First-principles data

## Zn$_{4}$ScBa (Pmmm)
HSE results
bulk modulus: 42 GPa

## MnCr$_{2}$Ta (F$\bar{4}$3m)
optB88-vdW results
density of states within about 0.2 eV of the Fermi level: 0.724 states/eV per atom
mean Fermi velocity: 2.172 10⁵ m/s